DFT results

Formula; Symmetry; Theory; ε_2 at 3 eV excluding the intraband (Drude) term; ε_2 at 5 eV excluding the intraband (Drude) term
TmIn3; Pm-3m; DFT-r2SCAN; 9.9; 6.8
tetragonal Fe2Ge2Pr; I4/mmm; DFT-r2SCAN; 11; 11